Calculated properties

Calculations on S$_\text{i}$ in molybdenum [Im$\bar{3}$m, No. 229] with RPBE + defect scattering theory yield a specific residual resistivity (dilute limit) of 11.2 μΩ cm per at.%.